{"formula": "Cl substituting for Si at the coincidence interface of B20 CoSi(001) with two sheets of graphene", "case": "one solute atom per 0.77 nm², matched at 4:15 surface cells, rotated by 15°, graphene strained by 0.8% and -3%", "xc": "r2SCAN+rVV10", "remark": "the same calculation in r2SCAN missed its lab check; an idealized interface, with no sites tried inside the graphene; r2SCAN probably overstates its magnetism; may not be fully relaxed; the host has moments that may be an artifact; the interface was relaxed in a higher electronic state", "Rice-Wang change in work of separation per solute atom, solute on the CoSi fracture surface (negative if embrittling) [eV]": -0.83, "ΔW_sep/A, solute on the CoSi fracture surface [J m⁻²]": -0.17}
{"formula": "copper substituting for aluminum at the coincidence interface of NiAl(110) with N-terminated wurtzite-type AlN(000-1)", "case": "one solute atom per 0.93 nm², matched at 8:11 surface cells, rotated by 12.4°, AlN strained by 3.7% and -2.7%", "xc": "DFT (PBEsol)", "remark": "the same calculation in r2SCAN missed its lab check; an idealized interface, with no sites tried inside the AlN; the conductor would break within itself first", "Rice-Wang change in work of separation per solute atom, solute on the NiAl fracture surface (negative if embrittling) [eV]": -0.06}
{"formula": "S substituted on the Ni sublattice at the Si-terminated NiSi2(111) ‖ Ta-terminated WC-type TaN(0001) coincidence interface", "case": "one solute atom per 0.88 nm², matched at 7:12 surface cells, rotated by 10.9°, TaN strained by -1% and -1%", "xc": "DFT (PBEsol)", "remark": "the same calculation in r2SCAN missed its lab check; an idealized interface, with no sites tried inside the TaN; the conductor would break within itself first", "Rice-Wang change in work of separation per solute atom, solute on the NiSi2 fracture surface (negative if embrittling) [eV]": -0.95}
{"formula": "S at the coincidence interface of Ru(0001) with N-terminated WC-type TaN(0001)", "case": "one solute atom per 1.01 nm², matched at 16:13 surface cells, rotated by 13.9°, TaN strained by 2.2% and 2.2%", "xc": "DFT (PBEsol)", "remark": "the same calculation in r2SCAN missed its lab check; an idealized interface, with no sites tried inside the TaN; the fracture surfaces are metastable", "free-surface minus interface segregation energy per solute atom (Rice-Wang, negative = embrittling), with the solute on the Ru fracture surface [eV]": -2.65}
{"formula": "Cl substituting for N at the (10-12) twin boundary in WC-type TaN", "case": "one solute atom per 0.69 nm²", "xc": "r2SCAN meta-GGA", "remark": "not checked against measurements", "change in ideal work of separation per segregant atom, Rice-Wang thermodynamic model, segregant at its most favourable site on either fracture surface (negative if embrittling) [eV]": -4.22, "change in work of separation per unit area (solute at its most stable site on either fracture surface) [J m⁻²]": -0.98, "surface binding energy of the solute with respect to a substitutional site in bulk TaN, most stable site on either fracture surface, negative for binding [eV]": -6.88}
{"formula": "P segregated at the Σ9 (114)[1-10] symmetric tilt grain boundary in fcc Cu", "case": "one solute atom per 1.08 nm²", "xc": "RPBE", "remark": "only its sign in r2SCAN was checked against measurements; the fracture surfaces are metastable", "change in ideal work of separation per segregant atom, Rice-Wang thermodynamic model, segregant at its most favourable site on either fracture surface (negative if embrittling) [eV]": -0.78}
{"formula": "Ar at the Σ5 (210)[001] symmetric tilt grain boundary in bcc Mo", "case": "one solute atom per 0.89 nm²", "xc": "DFT (PBEsol)", "remark": "only its sign in r2SCAN was checked against measurements", "change in Griffith work of interfacial separation per solute atom (Rice-Wang, negative if embrittling), solute kept at the site where cleavage finds it [eV]": -6.17}
{"formula": "Al at the coincidence interface of Rh(111) with TiN(001)", "case": "one solute atom per 1.00 nm², matched at 16:11 surface cells, rotated by 4.3°, TiN strained by 2.4% and -0.8%", "xc": "RPBE", "remark": "the same calculation in r2SCAN missed its lab check; an idealized interface, with no sites tried inside the TiN", "Rice-Wang change in work of separation per solute atom, solute on the TiN fracture surface (negative if embrittling) [eV]": 3.06}
{"formula": "Cu substituting for Al at the coincidence interface of Al3Sc(111) with two sheets of graphene", "case": "one solute atom per 0.87 nm², matched at 3:16 surface cells, rotated by 30°, graphene strained by 1.8% and 1.8%", "xc": "r2SCAN+rVV10", "remark": "the same calculation in r2SCAN missed its lab check; an idealized interface, with no sites tried inside the graphene", "Rice-Wang change in work of separation per solute atom, solute on the Al3Sc fracture surface (negative if embrittling) [eV]": 0.03, "ΔW_sep/A, solute on the Al3Sc fracture surface [J m⁻²]": 0.01}
{"formula": "Zr at the Mo(110)/TiN(111) coincidence interface with Ti-terminated TiN", "case": "one solute atom per 0.98 nm², matched at 14:13 surface cells, rotated by 0.8°, TiN strained by 0.2% and -2.7%", "xc": "RPBE", "remark": "the same calculation in r2SCAN missed its lab check; an idealized interface, with no sites tried inside the TiN", "Rice-Wang change in work of separation per solute atom, solute on the TiN fracture surface (negative if embrittling) [eV]": 0.69}
{"formula": "Sn at the Mo(110)/Si-terminated 3C-SiC(111) coincidence interface", "case": "one solute atom per 0.84 nm², matched at 6:5 surface cells, rotated by 19.5°, SiC strained by 2.3% and 0.2%", "xc": "RPBE", "remark": "the same calculation in r2SCAN missed its lab check; an idealized interface, with no sites tried inside the SiC", "free-surface minus interface segregation energy per solute atom (Rice-Wang, negative = embrittling), with the solute on the Mo fracture surface [eV]": -2.38}
{"formula": "Ta substituting for Al at the coincidence interface of RuAl(110) with Ti-terminated TiN(111)", "case": "one solute atom per 1.64 nm², matched at 13:21 surface cells, rotated by 11.3°, TiN strained by 1.7% and -1.2%", "xc": "DFT (PBEsol)", "remark": "the same calculation in r2SCAN missed its lab check; an idealized interface, with no sites tried inside the TiN; the conductor would break within itself first", "Rice-Wang change in work of separation per solute atom, solute on the RuAl fracture surface (negative if embrittling) [eV]": -0.10}
{"formula": "Mn on the Co sublattice at the Σ3 (112)[1-10] symmetric tilt GB of CaF2-type CoSi2", "case": "one solute atom per 1.04 nm²", "xc": "DFT (PBEsol)", "remark": "not checked against measurements; the fracture surfaces are metastable", "change in ideal work of separation per segregant atom, Rice-Wang thermodynamic model, segregant at its most favourable site on either fracture surface (negative if embrittling) [eV]": -0.57}
{"formula": "B segregant at the coincidence interface between Mo(110) and β-Si3N4(0001)", "case": "one solute atom per 1.05 nm², matched at 15:2 surface cells, rotated by 19.5°, Si3N4 strained by 3.6% and 1.5%", "xc": "r2SCAN meta-GGA", "remark": "this method missed its lab check; an idealized interface, with no sites tried inside the Si3N4; the fracture surfaces are metastable", "free-surface minus interface segregation energy per solute atom (Rice-Wang, negative = embrittling), with the solute on the Mo fracture surface [eV]": 0.34, "ΔW_sep per unit area, solute staying with the Mo slab on separation [J m⁻²]": 0.05}
{"formula": "F dopant at the coincidence-site-lattice interface between Ru(0001) and two stacked graphene sheets", "case": "one solute atom per 0.82 nm², matched at 13:16 surface cells, rotated by 13.9°, graphene strained by -1% and -1%", "xc": "RPBE+D4", "remark": "the same calculation in r2SCAN missed its lab check; an idealized interface, with no sites tried inside the graphene; its dispersion energy is unsure; its electronic state is unsure", "free-surface minus interface segregation energy per solute atom (Rice-Wang, negative = embrittling), with the solute on the Ru fracture surface [eV]": -2.12}
{"formula": "C54 TiSi2(001)/N-terminated TiN(111) coincidence interface containing interstitial C", "case": "one solute atom per 1.38 nm², matched at 7:19 surface cells, rotated by 4.2°, TiN strained by -3.1% and -3.6%, with a the shortest axis and c the longest", "xc": "r2SCAN meta-GGA", "remark": "this method missed its lab check; an idealized interface, with no sites tried inside the TiN; may depend strongly on the coverage; the host has moments that may be an artifact; the conductor would break within itself first; the fracture surfaces are metastable", "Rice-Wang change in work of separation per solute atom, solute on the TiSi2 fracture surface (negative if embrittling) [eV]": -0.56, "ΔW_sep/A, solute on the TiSi2 fracture surface [J m⁻²]": -0.07}